Relaxed structures from a DFT study of these cases:
- the reaction Cu* + Cl* + C2H6(g) → Cu(C2H5)* + HCl(g) at a top Cu atom (originally bonded to 3 Cl) on CuCl(110)
- the reaction Cu(C2H5)* → Cu vacancy + Cu(C2H5)(g) at a top Cu atom (originally bonded to 3 Cl) on CuCl(110)
- the reaction Cu* + Cl* → Cu vacancy + CuCl(g) at a top Cu atom (originally bonded to 3 Cl) on CuCl(110)
- the reaction Cu* + Cl* + C2H6(g) → Cu vacancy + Cu(C2H5)(g) + HCl(g) at a top Cu atom (originally bonded to 3 Cl) on CuCl(110)
- the etch reaction CuCl(s) + C2H6(g) → Cu(C2H5)(g) + HCl(g) of bulk CuCl (F-43m)
- a top Cu atom (originally bonded to 3 Cl) carrying 1 C2H5 (the surface has 1 Cl fewer) on CuCl(110)

They can include metastable forms and reference structures, such as a clean host or a free molecule. Learned potentials proposed many of the starting structures, and made any amorphous part.

A slab (2 C, 39 Cl, 40 Cu and 5 H atoms), relaxed in r2SCAN+rVV10 with the first 32 atoms held:
86
Lattice="13.0353 0 0 -4.3451 12.2898 0 0 0 27.5" pbc="T T F"
Cl 12.092 0.632 6
Cl 7.573 3.756 6.148
Cl -0.889 9.803 6.06
Cl 0.627 3.82 6.333
Cl 3.107 6.953 6.313
Cl 5.099 0.715 6.448
Cl 9.608 7.147 6.45
Cl 5.309 10.296 6.463
Cu 8.016 5.711 7.099
Cu 1.366 5.764 7.077
Cu 10.294 0.225 7.222
Cu 11.758 2.483 7.181
Cu 5.871 2.699 7.224
Cu 3.611 8.974 7.188
Cu -2.691 9.455 7.328
Cu -1.094 11.67 7.266
Cu 2.145 3.43 7.918
Cu 6.045 8.844 7.964
Cu 6.531 0.424 8.143
Cu -1.965 7.074 8.071
Cl 1.945 0.923 8.221
Cl 4.275 4.064 8.2
Cu 4.342 6.754 8.201
Cu 12.612 0.35 8.257
Cu 8.169 3.28 8.26
Cl 10.572 4.003 8.264
Cu -0.366 9.421 8.283
Cl 8.449 10.142 8.255
Cl 1.986 10.181 8.281
Cl 8.697 0.835 8.622
Cl 6.624 6.789 8.587
Cl 0.17 7.002 8.607
Cu 11.814 2.835 9.724
Cu 5.559 2.93 9.737
Cu 3.338 9.086 9.744
Cu -3.073 9.438 9.81
Cu -1.383 12.01 9.852
Cl 0.985 3.732 10.024
Cl 5.263 0.702 10.133
Cl 9.815 6.981 10.152
Cl 5.451 9.936 10.183
Cl 7.576 3.884 10.347
Cl 3.202 6.863 10.263
Cl 11.91 0.667 10.373
Cl -0.938 9.875 10.469
Cu 1.076 5.932 10.73
Cu 5.369 12.163 10.714
Cu 7.766 6.212 10.805
Cl 4.309 3.674 11.823
Cl 2.101 0.715 11.927
Cl 10.931 3.842 11.911
Cl 8.719 9.754 11.945
Cl 2.389 10.112 11.949
Cu 1.933 3.211 12.039
Cu 6.172 0.174 12.246
Cu 10.314 6.245 12.231
Cl 8.438 0.914 12.273
Cu 3.456 5.677 12.304
Cl -0.252 6.879 12.314
Cl 6.303 7.057 12.294
Cu 6.279 9.546 12.296
Cu 8.783 3.553 12.437
Cu 8.249 11.824 12.501
Cu 0.369 10.26 12.72
Cu 3.947 0.443 13.17
Cu -0.408 3.123 13.174
Cu 1.041 5.312 13.191
Cu 5.797 11.94 13.216
Cu 5.457 2.275 13.309
Cu 7.948 5.82 13.29
Cu -2.83 8.7 13.39
Cu 3.69 8.878 13.412
Cl 11.866 0.991 13.969
Cl 7.207 3.734 13.994
Cl 2.954 6.899 14.061
Cl -1.289 10.164 14.083
Cl 1.468 3.45 14.328
Cl 5.377 10.02 14.32
Cl 9.716 6.756 14.351
C 5.128 0.878 14.777
H 1.964 11.335 14.911
H 7.266 0.521 15.04
H 4.183 0.416 15.136
C 6.311 0.065 15.304
H 5.103 1.868 15.275
H 1.923 12.283 16.395

A slab (2 C, 39 Cl, 40 Cu and 5 H atoms), relaxed in r2SCAN+rVV10 with the first 32 atoms held:
86
Lattice="13.0353 0 0 -4.3451 12.2898 0 0 0 27.5" pbc="T T F"
Cl 12.092 0.632 6
Cl 7.573 3.756 6.148
Cl -0.889 9.803 6.06
Cl 0.627 3.82 6.333
Cl 3.107 6.953 6.313
Cl 5.099 0.715 6.448
Cl 9.608 7.147 6.45
Cl 5.309 10.296 6.463
Cu 8.016 5.711 7.099
Cu 1.366 5.764 7.077
Cu 10.294 0.225 7.222
Cu 11.758 2.483 7.181
Cu 5.871 2.699 7.224
Cu 3.611 8.974 7.188
Cu -2.691 9.455 7.328
Cu -1.094 11.67 7.266
Cu 2.145 3.43 7.918
Cu 6.045 8.844 7.964
Cu 6.531 0.424 8.143
Cu -1.965 7.074 8.071
Cl 1.945 0.923 8.221
Cl 4.275 4.064 8.2
Cu 4.342 6.754 8.201
Cu 12.612 0.35 8.257
Cu 8.169 3.28 8.26
Cl 10.572 4.003 8.264
Cu -0.366 9.421 8.283
Cl 8.449 10.142 8.255
Cl 1.986 10.181 8.281
Cl 8.697 0.835 8.622
Cl 6.624 6.789 8.587
Cl 0.17 7.002 8.607
Cu 11.812 2.834 9.725
Cu 5.556 2.946 9.736
Cu 3.336 9.082 9.741
Cu -3.122 9.314 9.808
Cu -1.303 12.118 9.88
Cl 0.983 3.732 10.026
Cl 5.295 0.713 10.149
Cl 9.805 6.935 10.154
Cl 5.448 9.934 10.183
Cl 3.203 6.858 10.263
Cl 11.903 0.665 10.372
Cl 7.584 3.87 10.353
Cl -0.996 9.922 10.431
Cu 1.074 5.929 10.733
Cu 5.355 12.159 10.716
Cu 7.739 6.184 10.812
Cl 4.311 3.671 11.835
Cl 2.088 0.738 11.944
Cl 10.927 3.838 11.919
Cl 8.702 9.752 11.944
Cl 2.368 10.102 11.937
Cu 1.923 3.238 12.048
Cu 10.312 6.242 12.247
Cu 6.163 0.153 12.29
Cl 8.438 0.903 12.286
Cu 3.457 5.677 12.305
Cl -0.26 6.896 12.301
Cl 6.297 7.048 12.304
Cu 6.276 9.538 12.293
Cu 8.784 3.528 12.457
Cu 8.287 11.848 12.477
Cu 0.332 10.238 12.673
Cu 3.932 0.412 13.179
Cu -0.41 3.135 13.183
Cu 1.035 5.339 13.198
Cu 5.829 11.944 13.215
Cu 5.44 2.259 13.31
Cu 7.942 5.802 13.298
Cu -2.858 8.685 13.382
Cu 3.684 8.889 13.401
Cl 11.886 0.99 13.972
Cl 7.201 3.72 14.002
Cl 2.946 6.911 14.055
Cl -1.313 10.16 14.056
Cl 1.462 3.477 14.34
Cl 5.372 10.026 14.311
Cl 9.706 6.747 14.362
C 5.148 0.835 14.766
H 1.961 11.277 14.898
H 7.283 0.451 15.025
H 4.2 0.385 15.131
C 6.322 0.007 15.291
H 5.14 1.824 15.267
H 1.934 12.226 16.382

A slab (2 C, 39 Cl, 40 Cu and 5 H atoms), relaxed in r2SCAN+rVV10 with the first 32 atoms held:
86
Lattice="13.0353 0 0 -4.3451 12.2898 0 0 0 27.5" pbc="T T F"
Cl 12.092 0.632 6
Cl 7.573 3.756 6.148
Cl -0.889 9.803 6.06
Cl 0.627 3.82 6.333
Cl 3.107 6.953 6.313
Cl 5.099 0.715 6.448
Cl 9.608 7.147 6.45
Cl 5.309 10.296 6.463
Cu 8.016 5.711 7.099
Cu 1.366 5.764 7.077
Cu 10.294 0.225 7.222
Cu 11.758 2.483 7.181
Cu 5.871 2.699 7.224
Cu 3.611 8.974 7.188
Cu -2.691 9.455 7.328
Cu -1.094 11.67 7.266
Cu 2.145 3.43 7.918
Cu 6.045 8.844 7.964
Cu 6.531 0.424 8.143
Cu -1.965 7.074 8.071
Cl 1.945 0.923 8.221
Cl 4.275 4.064 8.2
Cu 4.342 6.754 8.201
Cu 12.612 0.35 8.257
Cu 8.169 3.28 8.26
Cl 10.572 4.003 8.264
Cu -0.366 9.421 8.283
Cl 8.449 10.142 8.255
Cl 1.986 10.181 8.281
Cl 8.697 0.835 8.622
Cl 6.624 6.789 8.587
Cl 0.17 7.002 8.607
Cu 11.765 2.782 9.712
Cu 5.557 2.981 9.748
Cu 3.256 9.106 9.803
Cu -1.275 12.107 9.837
Cu -3.196 9.319 9.862
Cl 0.964 3.73 10.012
Cl 5.285 0.729 10.115
Cl 5.429 9.912 10.147
Cl 9.876 6.98 10.216
Cl 3.252 6.875 10.275
Cl 11.877 0.637 10.378
Cl 7.618 3.801 10.377
Cl -1.016 9.924 10.417
Cu 1.182 5.904 10.708
Cu 5.316 12.111 10.705
Cu 7.881 6.068 10.785
Cl 2.265 0.807 11.924
Cl 4.343 3.749 11.867
Cl 8.685 10.022 11.944
Cu 1.904 3.464 12.027
Cl 11.052 3.734 11.976
Cl 2.157 10.061 12.011
Cu 6.23 0.145 12.141
Cl 6.343 7.002 12.188
Cu 6.32 9.462 12.2
Cl 8.459 0.881 12.302
Cu 10.342 5.916 12.262
Cl -0.143 6.86 12.3
Cu 0.2 0.137 12.436
Cu 4.093 5.937 12.372
Cu 8.904 3.676 12.518
Cu -0.084 9.103 12.51
Cu 5.422 2.217 13.188
Cu 1.686 5.752 13.223
Cu 3.917 9.455 13.211
Cu 5.435 11.62 13.217
Cu 4.074 0.291 13.266
Cu -0.388 2.543 13.301
Cu -2.701 9.181 13.291
Cu 8.032 5.898 13.359
Cl 11.716 0.629 13.99
Cl 7.239 3.851 13.965
Cl 3.234 7.212 13.998
Cl 9.761 7.141 14.09
Cl -1.024 10.425 14.058
Cl 1.288 3.715 14.173
Cl 5.747 9.771 14.422
C 5.555 0.75 14.651
H 1.448 11.973 14.724
H 6.533 1.234 14.774
H 3.642 0.7 15.756
C 4.623 1.179 15.801
H 4.455 2.257 15.81
H 5.069 0.903 16.761

A slab (2 C, 39 Cl, 40 Cu and 5 H atoms), relaxed in r2SCAN+rVV10 with the first 32 atoms held:
86
Lattice="13.0353 0 0 -4.3451 12.2898 0 0 0 27.5" pbc="T T F"
Cl 12.092 0.632 6
Cl 7.573 3.756 6.148
Cl -0.889 9.803 6.06
Cl 0.627 3.82 6.333
Cl 3.107 6.953 6.313
Cl 5.099 0.715 6.448
Cl 9.608 7.147 6.45
Cl 5.309 10.296 6.463
Cu 8.016 5.711 7.099
Cu 1.366 5.764 7.077
Cu 10.294 0.225 7.222
Cu 11.758 2.483 7.181
Cu 5.871 2.699 7.224
Cu 3.611 8.974 7.188
Cu -2.691 9.455 7.328
Cu -1.094 11.67 7.266
Cu 2.145 3.43 7.918
Cu 6.045 8.844 7.964
Cu 6.531 0.424 8.143
Cu -1.965 7.074 8.071
Cl 1.945 0.923 8.221
Cl 4.275 4.064 8.2
Cu 4.342 6.754 8.201
Cu 12.612 0.35 8.257
Cu 8.169 3.28 8.26
Cl 10.572 4.003 8.264
Cu -0.366 9.421 8.283
Cl 8.449 10.142 8.255
Cl 1.986 10.181 8.281
Cl 8.697 0.835 8.622
Cl 6.624 6.789 8.587
Cl 0.17 7.002 8.607
Cu 5.542 2.907 9.715
Cu 3.335 9.037 9.702
Cu 11.792 2.88 9.784
Cu -3.201 9.331 9.862
Cu -1.212 12.216 9.869
Cl 0.958 3.761 10.08
Cl 5.465 9.892 10.141
Cl 5.343 0.696 10.226
Cl 9.827 6.973 10.163
Cl 3.263 6.833 10.274
Cl 11.851 0.689 10.367
Cl 7.6 3.815 10.358
Cl -1.05 9.982 10.391
Cu 1.117 5.945 10.729
Cu 7.79 6.079 10.744
Cu 5.332 12.093 10.709
Cl 2.189 0.904 11.912
Cl 4.448 3.73 11.878
Cl 2.323 9.914 11.884
Cl 8.655 10.009 11.943
Cl 10.686 3.905 12.012
Cu 2.123 3.62 12.097
Cu 10.598 6.294 12.221
Cl -0.158 7.094 12.233
Cu 6.316 9.477 12.214
Cl 8.402 0.77 12.269
Cl 6.339 7.002 12.253
Cu 0.116 0.341 12.431
Cu 3.809 5.786 12.404
Cu 1.766 12.102 12.359
Cu 0.21 9.801 12.545
Cu 8.381 3.944 12.659
Cu -0.886 2.66 13.228
Cu 8.284 6.51 13.154
Cu 9.836 8.653 13.223
Cu 6.197 3.287 13.287
Cu 1.442 5.813 13.278
Cu 3.961 9.327 13.281
Cu 5.373 11.593 13.262
Cu -0.642 12.085 13.28
Cl 11.646 0.631 14.014
Cl 5.352 1.104 14.033
Cl 0.926 3.755 14.026
Cl 3.158 7.154 14.019
Cl -1.399 10.085 14.023
Cl 10.034 6.821 14.454
Cl 5.776 9.761 14.464
C 7.687 3.815 14.57
H 8.038 4.818 14.849
H 9.587 2.797 14.926
H 6.673 3.825 15.049
H 8.187 1.747 15.062
C 8.549 2.755 15.265
H 8.552 2.9 16.35

A molecule (2 C, 1 Cu and 5 H atoms), relaxed in r2SCAN+rVV10:
8
pbc="F F F"
Cu 1.184 1.771 -0.522
C -0.258 0.661 -0.106
C 0.12 -0.791 0.151
H -0.943 0.762 -0.953
H -0.725 1.123 0.769
H 0.808 -0.894 0.99
H 0.588 -1.253 -0.719
H -0.774 -1.38 0.39
